Calculated properties

compound	space group	theory	result
Hf2ZrNbO8	Amm2	PBEsol	atomic volume 10.8 Å³/atom
ordered Mg0.75Zn0.25S	Cm	PBE	lowest ω_opt(Γ) (< 0 if imaginary) 79.00 1/cm; relative permittivity εr (electronic contribution, averaged over directions) 4.438; orientationally averaged refractive index in the long-wavelength limit 2.107